amorphous As30Ge18Te52 | r2SCAN with HSE06's shift (remark: a learned potential made the glass) | refractive index at 1550 nm 4.086
amorphous Si-Mg-Y-O-N (cation ratio Si:Mg:Y = 59:35:6, N/(N+O) = 0.3) | r2SCAN with HSE06's shift (remark: a learned potential made the glass) | calculated Tauc gap 5.01 eV | refractive index at 633 nm 1.758
amorphous Ge–Si–Te (22 at.% Ge, 19 at.% Si and 59 at.% Te) | DFT-HSE06 (remark: a learned potential made the glass) | calculated gap without tail states 1.45 eV
amorphous Ge–Te–S (25 at.% Ge, 55 at.% Te and 20 at.% S) | r2SCAN with HSE06's shift (remark: a learned potential made the glass; this method failed a lab check: Tauc gap, between like materials) | calculated Tauc gap 0.762 eV
amorphous Sb35Ge13Se27Te25 | r2SCAN with HSE06's shift (remark: a learned potential made the glass; this method failed a lab check: Tauc gap, between like materials) | calculated Tauc gap 0.739 eV
amorphous Sb28Ge10Se57Te5 | DFT-r2SCAN (remark: a learned potential made the glass) | static dielectric constant 19.3
amorphous Ge–Si–S (14 at.% Ge, 36 at.% Si and 50 at.% S) | r2SCAN with HSE06's shift (remark: a learned potential made the glass; this method failed a lab check: Tauc gap, between like materials) | calculated Tauc gap 1.82 eV
amorphous SiAlYOx (Si:Al:Y = 52:24:24) | r2SCAN with HSE06's shift (remark: a learned potential made the glass) | calculated Tauc gap 6.49 eV | refractive index at 633 nm 1.646
amorphous Si-Mg-O-N (cation ratio Si:Mg = 63:37, N/(N+O) = 0.3) | DFT-r2SCAN (remark: a learned potential made the glass) | static dielectric constant 7.44
amorphous hafnium titanium oxide (Ti/(Hf+Ti) = 0.48) | DFT-r2SCAN (remark: a learned potential made the glass) | static dielectric constant 26.0
amorphous Zn52Ge30W12Al6 oxide | r2SCAN+rVV10 (remark: a learned potential made the glass) | density 5.329 g/cm³ | Young's modulus 79.4 GPa | mean coordination of the cations 4.51 | mean bond length 1.906 Å | formation energy -1.87 eV/atom
amorphous Ge–Se (5 at.% Ge and 95 at.% Se) | r2SCAN+rVV10 (remark: a learned potential made the glass) | density 4.189 g/cm³ | Young's modulus 11.6 GPa | mean coordination 2.10 | formation energy 0.0504 eV/atom
amorphous hafnium silicon titanium oxide (Si/(Hf+Si+Ti) = 0.3, Ti/(Hf+Si+Ti) = 0.06) | DFT-r2SCAN (remark: a learned potential made the glass) | static dielectric constant 12.0
amorphous Si-O-N (N/(N+O) = 0.95) | r2SCAN with HSE06's shift (remark: a learned potential made the glass) | calculated Tauc gap 4.60 eV | refractive index at 633 nm 2.029
amorphous Si80Al20 oxide | DFT-r2SCAN (remark: a learned potential made the glass) | formation energy -2.929 eV/atom
amorphous Fe78P12Ta10 | DFT-r2SCAN (remark: a learned potential made the glass) | density 8.688 g/cm³ | mean coordination 12.4 | mean bond length 2.607 Å | formation energy -0.0318 eV/atom